Computed values

## ordered Sn₀.₅Ge₀.₅O₂ (space group Cmmm)
HSE results
computed lowest direct band-gap energy E_dir: 2.929 eV

## InGa₆As₇ (space group R3m)
evGW0@r2SCAN results
computed lowest direct band-gap energy E_dir: 1.168 eV

## NiPtO₄ (space group P3̄m1), -3% uniaxial strain along [0001], other dimensions held
TM results
computed lowest direct band-gap energy E_dir: 0.588 eV

## Sr₃Ta₂O₈ (space group R3̄m), +2% uniaxial strain along [1-100], other dimensions held
HSE06@PBE results
computed lowest direct band-gap energy E_dir: 5.683 eV